| crystal | space group | system | theory | remark | result |
|---|---|---|---|---|---|
| Ru(0001) with adsorbed C2H5 | - | - | rev-vdW-DF2 | - | shortest interfacial C–Ru bond, adsorbate C to surface Ru 2.18 Å; shortest interfacial H–Ru bond, adsorbate H to surface Ru 1.96 Å; maximum C–H bond distance in the adsorbate 1.16 Å; C–C bond length in the adsorbate 1.54 Å |
| the gas-phase ion-pair formation e⁻ + WCl2Br3 → WClBr3⁺ + Cl⁻ + e⁻ | - | - | PBE0-D3(BJ)//ωB97X-D3(BJ) | not checked against measurements | thermodynamic threshold energy at 0 K 7.05 eV |
| amorphous multicomponent oxide with In, Ga and Zn cations in a mole ratio of 2:3:1 | - | Zn atom (bonded to 4 O; 3.68 Å from the defect) at an O vacancy (charge +2; the missing O was bonded to 1 In and 2 Ga; nearest metals Ga at 2.2 Å, In at 2.3 Å, Ga at 2.4 Å, Ga at 3.4 Å and Zn at 3.5 Å) | LAK on r2SCAN geometries | such values missed their lab check; a learned potential made the glass | C_Q (e²qQ/h) of ⁶⁷Zn -23.1 MHz |
| amorphous SiO2 surface bearing 4.1 Si-CH3 groups per square nanometer | - | etch step (*O)3Si(CH3) + HF(g) → (*O)3SiF + CH4(g) (HF replacing CH3), at the Si that starts bonded to O at 1.61, O at 1.64, O at 1.66 and C at 1.84 Å, whose 1.84 Å bond breaks, 1.45 nm² cell | HSE06-D3(BJ)//r2SCAN+rVV10 with a ωB97M-V cluster correction | r2SCAN+rVV10 missed its lab check on barriers; may include the release of crowding strain; one patch of a glass that a learned potential made; one site of one small amorphous model | ΔE‡ relative to the adsorbed reactants 2.14 eV; ETS (relative to separated reactants) 1.75 eV; E(TS) − E(adsorbed products) 3.48 eV |
| H/O/TiN(111) with a full O layer on the next-layer N sites and an H:O ratio of 1:3, H sitting on O | - | reaction O-H* + Ru(tmm)(CO)3 → O-Ru(CO)3(tmm·H)* (Ru(tmm)(CO)3 = tricarbonyl(trimethylenemethane)ruthenium) at a full inhibitor layer of trimethoxy(propyl)silane (bound by Si(nPr)(OMe)3 + H* → SiC5H13O2* + CH4O; 1.8 per nm²), 1.62 nm² cell | optB88-vdW//r2SCAN+rVV10 | not checked against measurements | ΔE_rxn (separated reactants → adsorbed products) 0.53 eV |
| amorphous multicomponent oxide with In, Ga and Zn cations in a mole ratio of 3:2:1 | - | O atom (bonded to 1 In, 1 Ga and 1 Zn; 3.29 Å from the defect) at interstitial H (charge +1; as a hydroxyl; nearest metals Ga at 2.4 Å, Zn at 2.5 Å, Ga at 3.1 Å, In at 3.2 Å and Zn at 3.7 Å) | DFT-r2SCAN | such values missed their lab check; a learned potential made the glass | ¹⁷O quadrupole coupling constant (C_Q) 5.21 MHz; EFG tensor asymmetry 0.58 |
| the gas-phase ligand exchange BBr3 + SiH2Cl2 → BBr2Cl + SiH2BrCl | - | - | PBE0-D3(BJ)//ωB97X-D3(BJ) | not checked against measurements | singlet TS enthalpy relative to isolated reactants (T = 298 K) 94.1 kJ mol⁻¹ |
| amorphous multicomponent oxide with In, Ga and Zn cations in a mole ratio of 4:1:1 | - | O atom (bonded to 2 In and 1 Ga; to 3 In and 1 Ga without the defect; 1.72 Å from the defect) at interstitial H (charge +1; as a hydroxyl; nearest metals In at 2.4 Å, In at 2.8 Å, In at 2.8 Å, In at 2.9 Å and Ga at 3.0 Å) | HSE06 on r2SCAN geometries | such values missed their lab check; a learned potential made the glass | ¹⁷O quadrupole coupling constant (C_Q) -3.41 MHz |
| clean (-111) surface of monoclinic HfO2 | - | ordered monolayer of the thiol C11H24OS (R-SH → RS* + H*, R = 11-hydroxyundecyl, H* on a surface anion), 2.29 molecules per nm², 1 per cell | optB88-vdW on rev-vdW-DF2 geometries | this kind of calculation missed its lab check; such changes were mostly too negative | work function change upon coating (vacuum level shift, no band bending) -1.39 eV |
| gaseous N2O | - | 10 Pa in 100 Pa of N2 | unimolecular rate theory on CCSD(T)//PBE0-D3(BJ) | the same calculation in ωB97M-V missed its lab check on main-group rates; the fastest channel needs a change of spin, so may be far slower | log10(k_max / s⁻¹) for total one-step unimolecular decomposition at 100 °C, with k_max an upper bound -11.8; log10(k_max / s⁻¹) for total one-step unimolecular decomposition at 200 °C, with k_max an upper bound -7.4; log10(k_max / s⁻¹) for total one-step unimolecular decomposition at 300 °C, with k_max an upper bound -4.6; log10(k_max / s⁻¹) for total one-step unimolecular decomposition at 400 °C, with k_max an upper bound -2.6; T(k_tot,upper = 0.01 s⁻¹) for one-step unimolecular decomposition 435 °C |
| a-In-Ga-O (cation ratio In:Ga = 1:2) | - | O atom (bonded to 1 In and 2 Ga; to 3 Ga without the defect; 3.57 Å from the defect) at interstitial H (charge -1; as a hydroxyl; nearest metals Ga at 2.5 Å, In at 2.6 Å, Ga at 2.7 Å, In at 2.7 Å and In at 3.5 Å) | HSE06 on r2SCAN geometries | such values missed their lab check; a learned potential made the glass; metals trap two of the electrons, and in HSE06 such forms are almost never as stable as charge +1; includes a lasting rearrangement of the glass | ¹⁷O quadrupole coupling constant (C_Q) 5.36 MHz |
| a-Ga-Zn-O (cation ratio Ga:Zn = 1:5) | - | O atom (bonded to 1 Ga and 2 Zn; 2.49 Å from the defect) at an O vacancy holding one H (charge -1; as H on metal; the missing O was bonded to 1 Ga and 3 Zn; nearest metals Zn at 1.4 Å, Zn at 1.9 Å, Zn at 2.0 Å, Ga at 2.3 Å and Zn at 3.3 Å) | HSE06 on r2SCAN geometries | such values missed their lab check; a learned potential made the glass; it may ionize in a larger cell; metals trap two of the electrons, and in HSE06 such forms are almost never as stable as charge +1 | ¹⁷O quadrupole coupling constant (C_Q) 3.52 MHz |
| SiH2SiH2 adsorbed on Si-terminated IrSi(011) (axes b < a < c) | - | - | r2SCAN+rVV10//rev-vdW-DF2 | the same calculation in rev-vdW-DF2 missed its lab check; an adsorbate has partly split; a pose with a barely broken bond is lower; some starts fell apart, so it may be short-lived | formation energy ΔEf with respect to gaseous SiH4 and H2 -2.07 eV |
| low-density amorphous InGaZnO4 (5.53 g/cm³) | - | O atom (bonded to 2 In and 1 Ga at 1.84 to 2.15 Å), defect-free, quenched sample 2 | HSE06 on r2SCAN geometries | such values missed their lab check; a learned potential made the glass | ¹⁷O quadrupole coupling constant (C_Q) 5.42 MHz |
| ordered GeSe0.75S0.25 | #2 | interstitial C atom, an ordered alloy | r2SCAN+rVV10 with HSE06 band edges | a lower state may be missing; a charge may not be stable; unreliable, as a larger cell changes the relaxation energy greatly | Franck–Condon shift for electron capture at charge -1 0.24 eV; average vibrational quantum for electron capture by a centre of charge -1 44 meV |
| isolated neutral Rb–Re atom pair | - | lowest electronic state found, relative to the separate atoms | scalar-relativistic LDA | not checked against measurements; lacks spin-orbit coupling, which matters here | two-body interaction energy at 1.8 Å separation 6.101 eV; two-body interaction energy at 2 Å separation 2.306 eV; two-body interaction energy at 2.2 Å separation 0.855 eV; two-body interaction energy at 2.4 Å separation -0.032 eV; two-body interaction energy at 2.6 Å separation -0.515 eV; two-body interaction energy at 2.8 Å separation -0.757 eV |
| dissociative ionization of gaseous CuO by electron impact to give Cu + O⁺ + 2 e⁻ | - | - | B2GP-PLYP-D3(BJ)//ωB97X-D3(BJ) | not checked against measurements | thermodynamic threshold energy at 0 K 16.33 eV |
| CCCHCO* dissociation into CHCO* and C2* on W(110) | - | - | harmonic transition-state theory on optB88-vdW//rev-vdW-DF2 | the same calculation in rev-vdW-DF2 missed its lab check on barriers | log10 of the forward rate coefficient in s⁻¹ at 200 °C 4.9; log10 of the forward rate coefficient in s⁻¹ at 300 °C 6.4; log10 of the forward rate coefficient in s⁻¹ at 400 °C 7.4; base-10 logarithm of the per-site reverse rate constant in s⁻¹ at 300 °C and unit coverages -1.7 |
| the reaction Ta(CH3)3Cl2(g) + 2 SiH3N(CH3)2(g) → TaSi2(s) + 2 CH3NCH2(g) + 3/2 H2(g) + 3 CH4(g) + 2 HCl(g) | - | - | RPBE//rev-vdW-DF2 | this method missed its lab check, putting depositions too far uphill | electronic reaction energy ΔEr -0.04 eV; reaction Gibbs energy at 200 °C with all gaseous species at partial pressures of 1 bar -3.26 eV; reaction Gibbs energy at 300 °C with all gaseous species at partial pressures of 1 bar -3.89 eV; reaction Gibbs energy at 400 °C with all gaseous species at partial pressures of 1 bar -4.51 eV |
| one Ne atom on free-standing pristine monolayer 1T-HfS2 | - | in its physisorption well | r2SCAN+rVV10 | - | d⊥ from the sheet midplane 4.21 Å; AIM atomic charge q(Ne) -0.01 e; smallest separation between the guest neon and any sulfur atom of the host sheet 3.48 Å; smallest separation between the guest neon and any hafnium atom of the host sheet 4.21 Å; maximum displacement magnitude u_max among sheet atoms 0.00 Å; net magnetic moment 0.00 Bohr magnetons |
| Si | - | interstitial Ti atom, in its lowest form at each charge | DD-r2SCAN | - | lowest eigenvalue of the elastic dipole tensor in charge state 0 (positive for lattice expansion) 3.4 eV; second-largest principal component of the elastic dipole tensor for charge state 0 (positive if the defect expands the lattice) 3.7 eV; largest eigenvalue of the defect force-dipole tensor at charge 0 (positive when the defect expands the lattice) 3.7 eV |
| CuS2 | #58 | r2SCAN structure, axes c < a < b | r2SCAN + Boltzmann transport with a constant mean free path | this method missed its lab check | apparent carrier conc. n_Hall at 295 K (from magnitude of avg. RH) 3.70 ×10²² cm⁻³; Hall mobility per nanometre of carrier mean free path (T = 295 K) 1.38 cm2/V·s |
| the reaction SiH2N(CH3)2* → N(CH3)2* + SiH2* on Si-terminated Mo3Si(110) | - | - | RPBE//rev-vdW-DF2 | not checked against measurements | ΔE of reaction with adsorbates at infinite separation 0.32 eV |
| single Pt-for-Si substitution 4.4 Å under the mixed Co–Si termination of CoSi(100) | - | - | rev-vdW-DF2 | this method missed its lab check on pure metals; the clean slab may be magnetic | energy to replace one silicon atom with platinum using the elemental solids as reservoirs 2.12 eV |